We ran AM05 on Li2CuRhO4 (space group P2/m) and found that its density of states within about 0.4 eV of the Fermi level is 0.490 states/eV per atom, its spin polarisation near the Fermi level is -4.03 % and its largest spin moment on one atom is 0.399 μB.
When a W-on-Fe substitution in L10 NiFe (space group P4/mmm) (site fraction 1/16) is calculated with r2SCAN meta-GGA, the density of states within about 0.4 eV of the Fermi level is 0.602 states/eV per atom, the spin polarisation near the Fermi level is -45.38 %, the net spin moment of the cell is 51.41 μB and the largest spin moment on one atom is 3.052 μB.
When neutral antisite Ni on the Mo sublattice (6-fold site) in Mo9NiSi6 (space group C2) (calculated in a cell of 32 atoms) is calculated with DFT (PBEsol), the density of states within about 0.4 eV of the Fermi level is 0.583 states/eV per atom.
When a neutral Zn self-interstitial in PdNiZn5 (space group P4/mmm) (calculated in a cell of 28 atoms) is calculated with TASK, the density of states within about 0.4 eV of the Fermi level is 0.300 states/eV per atom.
We ran HISS on Sr3MgP (space group Pm-3m) and found that its density of states within about 0.4 eV of the Fermi level is 0.676 states/eV per atom.
We ran rVV10+SOC on PuBr3 (plutonium(III) bromide) (space group Cmcm) (remark: doubtful) and found that its density of states within about 0.4 eV of the Fermi level is 1.292 states/eV per atom.
When Mg2AuIn (space group P4/mmm) is calculated with MS-B86bl, the density of states within about 0.4 eV of the Fermi level is 0.337 states/eV per atom.
When a Fe-on-Ti substitution (15-fold site) in Ti3SnN (space group Cmcm) (site fraction 1/18) is calculated with DFT (PBEsol), the density of states within about 0.4 eV of the Fermi level is 0.649 states/eV per atom, the spin polarisation near the Fermi level is -4.35 %, the net spin moment of the cell is 2.122 μB and the largest spin moment on one atom is 1.806 μB.
We ran GAM on A15 Ti3Pt and found that its density of states within about 0.4 eV of the Fermi level is 1.310 states/eV per atom.
When a neutral vanadium monovacancy (site 3 of 7) in V13Mo3 (space group Amm2) (calculated in a cell of 32 atoms) is calculated with HSEsol, the density of states within about 0.4 eV of the Fermi level is 0.990 states/eV per atom.
When a neutral Ba-on-Mg antisite in BaMg2AuZn (space group I4mm) (25-atom cell) is calculated with HSE06 hybrid DFT, the density of states within about 0.4 eV of the Fermi level is 0.560 states/eV per atom.
We ran rMS-RPBEl on Zr2Ni2Au (space group P4/mbm) and found that its density of states within about 0.4 eV of the Fermi level is 0.681 states/eV per atom.